[HSE06 (partly with r²SCAN force constants) + T-matrix and Boltzmann transport] β-silicon carbide, Y-for-Si substitution (Y_Si), charge -1, no free-carrier scattering, 1e20 defects/cm³ (remark: the same calculation in r2SCAN missed its lab check on dopants that give free carriers; the defect's scattering is probably a little low; may not be converged in the phonon mesh; from a small supercell, whose images affect the defect strongly): 200 K lattice thermal conductivity = 263 W/(m K), 400 K lattice thermal conductivity = 167 W/(m K), 600 K lattice thermal conductivity = 123 W/(m K)
[r²SCAN + T-matrix and Boltzmann transport] aluminum nitride, Mn-for-Al substitution (Mn_Al), neutral, 4 unpaired electrons, 1e20 defects/cm³, averaged over directions (remark: this method missed its lab check; leaves out scattering by the defect's spin or reorientation): 200 K lattice thermal conductivity = 231 W/(m K), 400 K lattice thermal conductivity = 120 W/(m K), 600 K lattice thermal conductivity = 84.3 W/(m K)
[PBEsol (partly with r²SCAN force constants) + T-matrix and Boltzmann transport] cubic diamond (carbon), Si in an interstitial position (Si_i), charge -1, 1 unpaired electron, no free-carrier scattering, 1e20 defects/cm³ (remark: the same calculation in r2SCAN missed its lab check on dopants that give free carriers; leaves out scattering by the defect's spin or reorientation; from a small supercell, whose images affect the defect strongly): 200 K lattice thermal conductivity = 879 W/(m K), 400 K lattice thermal conductivity = 421 W/(m K), 600 K lattice thermal conductivity = 360 W/(m K)
[HSE06 (partly with r²SCAN force constants) + T-matrix and Boltzmann transport] gallium nitride, Ni-for-Ga substitution (Ni_Ga), neutral, 3 unpaired electrons, 1e20 defects/cm³, averaged over directions (remark: the same calculation in r2SCAN missed its lab check; leaves out scattering by the defect's spin or reorientation): 200 K lattice thermal conductivity = 368 W/(m K), 400 K lattice thermal conductivity = 160 W/(m K), 600 K lattice thermal conductivity = 101 W/(m K)
[r²SCAN + T-matrix and Boltzmann transport] zinc-blende Ge0.5Si0.5, F in an interstitial position (F_i), ordered model, charge -1, no free-carrier scattering, 1e20 defects/cm³ (remark: this method missed its lab check on dopants that give free carriers; the real, disordered material conducts heat much less well): 200 K lattice thermal conductivity = 125 W/(m K), 400 K lattice thermal conductivity = 68.2 W/(m K), 600 K lattice thermal conductivity = 47.6 W/(m K)